[PET-OMat-S (machine-learned potential)] Li4CuAsBrCl in Imm2, no. 44: lowest optical-branch frequency at the BZ center (negative for an imaginary mode) = -103.3 cm-1
[PET-OMat-S (machine-learned potential)] Al5PAs2Sb2 in Imm2, no. 44: lowest optical-branch frequency at the BZ center (negative for an imaginary mode) = 53.88 cm-1
[DFT-PBEsol] LiGeF3 in R3m, no. 160: lowest optical-branch frequency at the BZ center (negative for an imaginary mode) = 128.5 cm-1, average κL at 300 K = 1.922 W/m·K, phonon thermal conductivity perpendicular to the c-axis at 300 K = 2.125 W/m·K, c-axis lattice thermal conductivity at 300 K = 1.517 W/m·K, mean κ_lat of the monoisotopic crystal at T = 300 K = 1.930 W/m·K
[HISS+SOC] Pb2HfTiO6 in Imm2, at 4 GPa: lowest optical-branch frequency at the BZ center (negative for an imaginary mode) = 52.27 cm-1
[MACE-MPA-0 (machine-learned potential)] Zr3C2S in P6_3/mmc, no. 194: lowest optical-branch frequency at the BZ center (negative for an imaginary mode) = 75.04 cm-1
[DFT-PBEsol] Nb4B2SnTe in P-6m2, no. 187, under uniaxial strain of +1.2% in the [11-20] direction: lowest optical-branch frequency at the BZ center (negative for an imaginary mode) = 89.30 cm-1
[CHGNet 0.3.0 (machine-learned potential)] LaFe2P2 in I4/mmm, at 6 GPa: lowest optical-branch frequency at the BZ center (negative for an imaginary mode) = 96.86 cm-1
[vdW-DF3-opt1] BSCl in P2_1/m, no. 11: lowest optical-branch frequency at the BZ center (negative for an imaginary mode) = 88.91 cm-1
[DFT-PBEsol] CdSe in P4_2/mnm, no. 136, +2.4% shear deformation between [110] and [001]: lowest optical-branch frequency at the BZ center (negative for an imaginary mode) = 12.71 cm-1
[PET-MAD-S 1.6+D3(BJ) (machine-learned potential)] Zn2SeTe in P3m1, no. 156, P = 1 GPa: lowest optical-branch frequency at the BZ center (negative for an imaginary mode) = 29.33 cm-1
[MACE-MPA-0 (machine-learned potential)] pyrochlore Lu2V2O7, P = 3 GPa: lowest optical-branch frequency at the BZ center (negative for an imaginary mode) = 54.82 cm-1
[hybrid DFT (HSE06)] ZrRu4Al3 in P4/mmm, no. 123: lowest optical-branch frequency at the BZ center (negative for an imaginary mode) = 145.0 cm-1
[PET-OMat-S (machine-learned potential)] MnFe2Al3 in P4/mmm, no. 123, P = 4 GPa: lowest optical-branch frequency at the BZ center (negative for an imaginary mode) = 172.0 cm-1
[DFT-PBEsol] MgZn2Te3 in Cmc2_1, no. 36: lowest optical-branch frequency at the BZ center (negative for an imaginary mode) = 32.70 cm-1, average κL at 300 K = 7.142 W/m·K, mean κ_lat of the monoisotopic crystal at T = 300 K = 7.324 W/m·K
[hybrid DFT (HSE06)] NaAgGa2Te4 in I-4, no. 82, biaxial ε∥ = -2.25%, (001) plane: lowest optical-branch frequency at the BZ center (negative for an imaginary mode) = 27.60 cm-1
[DFT (r2SCAN)] Nb2N in R-3m, no. 166: lowest optical-branch frequency at the BZ center (negative for an imaginary mode) = 134.8 cm-1
[DFT (r2SCAN)] Li2CaMgBr4Cl2 in P1, no. 1, under uniaxial strain of -1% in the [010] direction: lowest optical-branch frequency at the BZ center (negative for an imaginary mode) = 58.77 cm-1, average high-frequency dielectric constant = 3.046, orientationally averaged refractive index in the long-wavelength limit = 1.745
[DFT (r2SCAN)] BaCa2Br6 in P-31m, +2.4% uniaxial strain along [0001]: lowest optical-branch frequency at the BZ center (negative for an imaginary mode) = 28.32 cm-1
[DFT (r2SCAN)] Hf2Mo in Cmcm, +2% uniaxial strain along [010], other dimensions held: lowest optical-branch frequency at the BZ center (negative for an imaginary mode) = 74.81 cm-1
[DFT-PBEsol] TiHg in P4/nmm, no. 129: lowest optical-branch frequency at the BZ center (negative for an imaginary mode) = 39.21 cm-1
[DFT-PBEsol] Al7PAs6 in R3m: lowest optical-branch frequency at the BZ center (negative for an imaginary mode) = 40.57 cm-1, average high-frequency dielectric constant = 9.323, average κL at 300 K = 46.51 W/m·K, phonon thermal conductivity perpendicular to the c-axis at 300 K = 51.02 W/m·K, c-axis lattice thermal conductivity at 300 K = 37.48 W/m·K, mean κ_lat of the monoisotopic crystal at T = 300 K = 46.51 W/m·K
[PBEsol+D3(BJ)] Ca2Al2Se5 in P-3m1, no. 164, biaxial ε∥ = +1.5%, (0001) plane: lowest optical-branch frequency at the BZ center (negative for an imaginary mode) = 36.62 cm-1
[SevenNet-l3i5 (machine-learned potential)] ZrV4W in F-43m, no. 216, P = 6 GPa: lowest optical-branch frequency at the BZ center (negative for an imaginary mode) = 77.75 cm-1
[DFT (r2SCAN)] Mn2CoIn in F-43m, no. 216 (remark: not the ground state): lowest optical-branch frequency at the BZ center (negative for an imaginary mode) = 141.6 cm-1